crystal  system  theory  remark  log10 of the reaction rate per bond in 1/s from the Eyring equation at 80 °C with the preassociated etchant complex at 1 M
aqueous Si-Si bond cleavage of SiF2-Si by HF2⁻ plus NH4⁺, ten-atom silicon cage capped with H, edge site, as on the (100) face (cluster model)  3 further explicit waters, etchant at 1 mol/L, its parts already together, associative path  ωB97M-V/C-PCM//B3LYP-D4  this method missed its lab check; the change with temperature is unreliable  3.2